1. reaction IrF2* + H* → IrF* + HF* on Ir(211) precovered with 3.7 N per nm², 1.09 nm² cell: rev-vdW-DF2 length of the breaking Ir-F bond in the transition state 2.09 Å, transition-state F–H distance for the bond being formed 1.36 Å, abs(ν_imag) at the TS, rigid slab 644 cm⁻¹, net charge on the adsorbate at the saddle point (Bader partitioning) -0.19 e, E_ZPE(TS) − E_ZPE(IS) -0.06 eV